Computed values

According to DFT-r2SCAN, an O atom (bonded to 2 In and 2 Zn; 2.81 Å from the defect) at interstitial H (charge +1; as a hydroxyl; nearest metals Ga at 2.4 Å, Zn at 2.4 Å, Zn at 2.7 Å, In at 3.0 Å and In at 3.2 Å) in amorphous InGaZnO_x (In/Ga/Zn molar ratio 3/1/1) (remark: not checked against measurements; a learned potential made the glass; without the cell's charged background, about 0.2 eV higher per unit of positive charge; with the core hole its sign may differ) has an initial-state O 1s core-level shift (CLS) from the mean O binding energy in the defect-free film of -0.23 eV and a defect-induced initial-state shift in the O 1s binding energy of the same atom of 0.21 eV. At the DFT-r2SCAN level, interstitial Mg in cubic ZrC (space group Fm-3m) shows a QTAIM atomic charge q(Mg) of 1.54 e, an atomic magnetic moment of magnesium of 0 μB, a defect relaxation volume of 17.7 Å^3, a shortest Mg-C interatomic distance of 2.08 Å and a shortest Mg-Zr interatomic distance of 2.36 Å. According to PBEsol ΔSCF on r²SCAN+rVV10 geometries, a surface Zn atom (bonded to 4 O; 1.2 Å below the adsorbate-free surface's top heavy atom; one of 3 alike) beside reacted SiHCl3 (split into Cl2HSi (on O) and Cl (on Zn)) on hydroxylated wurtzite ZnO(0001), with 5.6 bridging OH per nm² (coverage 0.92 per nm²) (remark: its lab check passed, but had no case like this; the slab has an unscreened polarization field; the slab's own field lowers the top's lines by roughly 0.2 eV against the substrate's; other products may be lower) has a ΔBE(Zn 2p3/2) vs. the substrate peak of 0.45 eV. According to r²SCAN ΔSCF, an O atom (neighbours Ga at 1.81 Å (which has 4 O), Ga at 1.88 Å (5 O), In at 2.16 Å (5 O); 2.51 Å from the defect) at an O vacancy holding one H (charge -1; as H on metal; the missing O was bonded to 1 In and 2 Ga; nearest metals Ga at 1.3 Å, Ga at 2.0 Å, In at 2.2 Å, Ga at 3.5 Å and Ga at 3.6 Å) in In-Ga-O in the amorphous phase (In:Ga at. ratio 1:5) (remark: not checked against measurements; a learned potential made the glass; metals trap two of the electrons, and in HSE06 such forms are almost never as stable as charge +1; without the cell's charged background, about 0.2 eV higher per unit of positive charge) has an O 1s XPS binding energy shift vs. the mean over O atoms in the defect-free film of -0.49 eV. At the DFT-HSE06 level, a C dopant on an Al site in cubic Al8SbAs7 (space group F-43m) (ordered alloy, 16e site, first shell of 3 As and 1 Sb atoms, mean neighbour distance 2.49 Å) shows a distance between C and its nearest neighbor As in the +1 charge state of 2.10 Å, an off-center distance of the C dopant, charge state +1 of 0.03 Å, a distance between C and its nearest neighbor As in the 0 charge state of 2.12 Å, an off-center distance of the C dopant, charge state 0 of 0.03 Å, a distance between C and its nearest neighbor As in the -1 charge state of 2.18 Å and an off-center distance of the C dopant, charge state -1 of 0.02 Å. According to r²SCAN+rVV10, the etch step (*N)2(*NH)Si(NH2) + HCl(g) → (*N)2(*NH)SiCl + NH3(g) (HCl replacing NH2) on amorphous Si3N4 with 4.3 NH2 and 4.3 NH per nm² (at the Si that starts bonded to N at 1.71, N at 1.71, N at 1.81 and N at 1.85 Å, whose 1.71 Å bond breaks, 1.16 nm² cell) (remark: not checked against measurements; its edge-sharing tetrahedra may be unusually reactive; one patch of a glass that a learned potential made; one site of one small amorphous model; the surface is metastable, as it has a lower form) has an energy of the separated products relative to the separated reactants of -0.28 eV, a ΔE_rxn from isolated reactants to adsorbed products (before desorption) of -0.82 eV and an E_des of the gaseous product of 0.54 eV. At the DFT-r2SCAN level, a Ti dopant on a Ga site in zinc-blende GaSb (total magnetization (μB): 1 for q = 0, 2 for q = -1) (remark: this method missed its lab check) shows an acceptor ionization energy (0/−1) of 0.39 eV and a (0/−1) CTL below the CBM of 0.03 eV. At the optB88-vdW//rev-vdW-DF2 level, CH3CH(CH3)OH* dissociation to CH3CH(CH2)OH* and H* on the PhEt-covered Ru(0001) surface (1.3 PhEt/nm²) (1.59 nm² cell, PhEt: ethylbenzene) (remark: the same calculation in rev-vdW-DF2 missed its lab check on clean surfaces' barriers) shows a forward activation barrier from the adsorbed reactant of 0.85 eV. According to RPBE on r²SCAN+rVV10 geometries, an orthorhombic (Pca2_1) Hf0.5Zr0.5O2(001) ferroelectric capacitor with Ti-terminated TiN(111) electrodes at zero bias (8 cation planes thick, ordered alloy, rock-salt TiN strained to fit the film, abrupt single-domain model, polarization counted from cubic fluorite, polarized from bottom to top, with one added O atom in the top electrode, one per 79 Å², neutral cell) (remark: not checked against measurements; an electrode reconstructed; the defect may be spread over several sites; the film became distorted at an interface) has an uncorrected formation energy of the extra O referenced to O2 at 0 K of -4.09 eV. At the DFT-HSE06 level, a Zn dopant on an Al site in cubic Al4Sb3As (space group P-43m) (ordered alloy) (remark: not checked against measurements) shows a maximum stable charge state, q_max of 0.00 e and a minimum stable charge state of -1 e. According to PBEsol on HSE06 geometries, the Si-C pair (Si(Zr)–C(O)) in monoclinic ZrO2 (charge +1, spin 1/2, on the O site with 4 Zr at a mean 2.21 Å, about C1 symmetry, nucleus: Si with 3 O at 1.64 to 1.67 Å and 1 C at 1.86 Å, part of the defect, 1.86 Å from the atom with the most spin) (remark: this charge is never the stable one) has a Voronoi spin population of the atom of 0.029 electrons. According to DFT-r2SCAN, AlSb (space group F-43m) doped with Te to 1.1×10²¹ cm⁻³ (6.25% substitution of Sb) (periodic doping, neutral charge state, lattice vectors held at pristine r2SCAN+rVV10 values, SOC off) (remark: not checked against measurements) has a Fermi-surface band velocity as a fraction of the undoped band's, corrected for folding by the dopant superlattice of 0.98, an unfolded-band spectral weight at k_F of 94 %, a proportion of the band's wavefunction weight on Te sites at E = E_F of 5.8 % and a Fermi-surface band character from the original atom on the dopant site, before substitution of 3.4 %. At the r²SCAN+rVV10 level, Er-substituted SrTiO3 perovskite (2 Er replacing Ti, 1 O vacancy, 8-f.u. cell) (most favorable arrangement found, cell and ions relaxed, space group P1, referred to pseudo-cubic axes a ≤ b ≤ c) (remark: this method missed its lab check; the cell is polar, so this may be a frozen ferroelectric's response; omits the quantum motion that keeps real SrTiO3 non-polar) shows a soft-mode wavenumber along a of 158 cm^-1, a soft-mode frequency ω_s in the b direction of 217 cm^-1, a soft-mode frequency (E ∥ c) of 171 cm^-1, a ratio of the soft-mode dielectric strength to the ionic permittivity along a of 0.11, a fraction of the b-axis ionic permittivity due to the soft mode of 0.17 and a c-axis soft-mode contribution normalized to the c-axis ionic dielectric constant of 0.15. According to r²SCAN+rVV10, an F atom (in F5Mo; bonded to Mo; accepting an H bond from O; one of 4 alike) of reacted MoF6 (split into F5MoO (with O from the slab, on Hf) and F (on Hf)) on hydroxylated m-HfO2(001) at a bridging OH coverage of 7.6 nm⁻² (surface coverage 0.95 nm⁻²) (remark: other products may be lower) has a d(F–Mo) of 1.88 Å, a H···A distance as acceptor A in O–H···A of 1.86 Å and a vertical position with respect to the top non-H surface atom prior to adsorption of 2.4 Å. At the DFT-r2SCAN level, an In atom (bonded to 6 O; 3.76 Å from the defect) at interstitial H (charge -1; as H on metal; nearest metals In at 1.9 Å, In at 2.0 Å, In at 2.9 Å, In at 3.3 Å and In at 3.4 Å) in amorphous In2O3 (remark: such values missed their lab check, which had only other elements; a learned potential made the glass; the structure isn't a minimum in HSE06; usually not the lowest form at this charge) shows a ¹¹⁵In NQCC (C_Q) of -257 MHz and an EFG asymmetry parameter η of 0.59. According to HSE06 on r²SCAN+rVV10 geometries, monoclinic ZrO2, space group P21/c, with La on 3.12% and V on 3.12% of cation sites (zero stress, one Zr30LaVO64 special quasirandom structure (SQS)) (remark: not checked against measurements) has an E − E_Pca2_1 of -48.0 meV per formula unit.